DFT results

At the r²SCAN+rVV10 level, yttrium nickel tin selenide (Y2NiSnSe6) [C2/m, No. 12] shows a highest magnetic moment on any atom of 1.34 Bohr magnetons, a μ_0M_s of 0.00 T and an energy change from FM to the most stable non-FM ordering of -25 meV per magnetic atom.
At the r2SCAN level, the Mn-Pd-Zn compound MnPd2Zn3 [Pmmm, No. 47] shows a compression modulus of 124 GPa.
At the r²SCAN+rVV10 level, vanadium molybdenum selenide (V2MoSe6) [P6_3/mmc, No. 194] (remark: the magnetic order is undecided) shows a highest magnetic moment on any atom of 1.21 Bohr magnetons.
At the r²SCAN+U level, yttrium platinum gallium oxide (YPtGaO5) [Pbam, No. 55] shows a ΔE_f of -2.24 eV atom⁻¹.